Calculated properties

With HSE06 hybrid DFT, we obtain for a Si atom (bonded to 3 O at 1.63 Å; 0.0 Å from the defect's centre; 3.3 Å into the amorphous SiO2 from the interface) at a Si dangling bond (backed by three O) (charge 0; spin moment 1 μB; 3.3 Å into the amorphous SiO2 from the interface) in a stack of 1.5% biaxially compressed SiO2/Si(001) (remark: one small model of the interface) a ground-state intrinsic atomic orbital (IAO) charge on the silicon atom of 1.40 e.